DFT results

GGA-PBEsol gives Zr3In2Al (P4/mmm, #123) an average DOS within approximately ±0.4 eV of the Fermi level of 0.704 states/eV per atom, a polycrystalline shear modulus in the Voigt-Reuss-Hill approximation of 51.59 GPa, a Hill-averaged Young's modulus of 133.2 GPa, an elastic stiffness c11 of 165.4 GPa, an elastic stiffness c12 of 70.86 GPa and an elastic stiffness c13 of 82.99 GPa.
r2SCAN+SOC gives V3PtN (Pm-3m, #221) an average DOS within approximately ±0.4 eV of the Fermi level of 0.914 states/eV per atom.